Calculated properties

| compound | space group | case | functional | electron affinity χ [eV] |
|---|---|---|---|---|
| KSnFBr2 | No. 11 | 2D sheet, layer count 1 | rVV10 | 3.00 |
| CdZnS2 (cadmium zinc sulfide) | No. 8 | (0 1 0) surface plane, 7.9 Å thick film | DFT-PBEsol | 4.05 |